Simulation summary

HfV2H4 in #88 by derived from the RPA on formation and cohesion (on r2SCAN's orbitals) => formation energy per hydrogen atom in the random phase approximation -0.475 eV
TiO(SO4)·H2O in #19 by the RPA on the volume (on r2SCAN's orbitals) => V_RPA 10.82 Å3/atom
Sr2Sn in #62 by r²SCAN => bulk modulus K 27 GPa
ZrVO4 in P2/c by r2SCAN+U => V/N 10.4 Å3/atom
Mg3PtAg2 in P-3m1, compare: mixture by PBEsol => V_PBEsol 16.81 Å3/atom, energy of formation ΔEf (GGA-PBEsol) -0.446 eV per atom
MnFeGa2 in #123 by r²SCAN => volumetric mass density 7.72 g/cm^3, ΔE vs. competing phases 27 meV/atom, cohesive energy (E_coh) 3.55 eV per atom, DOS at the Fermi level 0.35 per eV per atom
Au2ZnGa2 in #194 by r²SCAN => E_f -0.19 eV per atom
CaSc2O in #166, no spin by r²SCAN => V/N 20.2 Å3/atom
Li2AgSb in #216 by r2SCAN+rVV10 => E_f -0.49 eV per atom
AgAsSe in Pnma by the RPA on formation and cohesion (on r2SCAN's orbitals) (remark: from grey As) => compound formation energy from RPA total energies -0.05 eV per atom
Ba2Ti5O9 in #25 by r2SCAN+U => calculated band gap 0.17 eV
SrMn2As2 in P-3m1 by r²SCAN => E_f -0.93 eV per atom
NdAlGe in #109 by r²SCAN => V/N 22.3 Å3/atom
Fe2Co2Al in #166 by r²SCAN => V/N 11.5 Å3/atom
Y5V2O12 in #2, (10-1) surface by r2SCAN+U => surface energy γ 0.98 J m-2
AlF3 in #221 by the RPA on formation and cohesion (on r2SCAN's orbitals) => atomisation energy per atom within the random phase approximation (RPA) 5.19 eV per atom, compound formation energy from RPA total energies -3.84 eV per atom; vs lab value: AlF3 (R-3c): cohesive energy 2067.5 kJ/mol (298.15 K, enthalpy of atomisation at 298 K); AlF3 (hexagonal, R-3c): formation enthalpy -1504.1 kJ/mol (298 K)